First-principles data

Within r²SCAN, the (Li(Ga)–Hᵢ) defect complex in beta-Ga₂O₃ (charge 0, at a 4-fold site of Ga, C1 symmetry, atom: the defect's H, with 1 O as neighbours) is found to have a decrease in harmonic zero-point energy on replacing hydrogen with deuterium of 89 meV.